| formula | space group | theory | remark | ΔHf [eV atom⁻¹] |
|---|---|---|---|---|
| Co2V2Se3S3 | Pm | PBEsol | - | -0.69 |
| NiGe2 | C2/m | r2SCAN | - | -0.04 |
| monoclinic ordered In0.5Al0.5S | C2/m | r²SCAN+rVV10 | - | -1.00 |
| monoclinic Al2TeS4 | C2/m | r²SCAN+D3(BJ) | - | -0.90 |
| tetragonal Au4Si | I4/m | AM05 | doubtful: it includes the strain energy of another functional's geometry | 0.07 |
| tetragonal CaIn2S4 | I422 | RPA@r²SCAN | - | -1.21 |
| Fe2Pt5Ni3 | C2/m | MACE-MPA-0 (machine-learned potential) | - | -0.14 |
| AgCu2SbSe4 | I-42m | r2SCAN | - | -0.21 |
| orthorhombic BiSbO4 | Cmmm | optPBE-vdW | - | -1.43 |
| rhombohedral Sn3SbO4F3 | R3 | HSE06 | - | -1.66 |
| tetragonal IrSe2 | P42/mnm | TM | - | -0.02 |
| monoclinic Na2GeBr3Cl2I | Cm | PBEsol | - | -1.08 |
| tetragonal Au3Cd4 | I4/mmm | PET-OMat-S (machine-learned potential) | - | -0.13 |
| HfMn3Mg8 | P3m1 | MACE-MPA-0 (machine-learned potential) | - | 0.39 |
| trigonal Cd2Hg4Se3Te3 | P3m1 | HSE06 | - | -0.40 |
| monoclinic WInOBr4 | C2/m | rev-vdW-DF2 | - | -1.12 |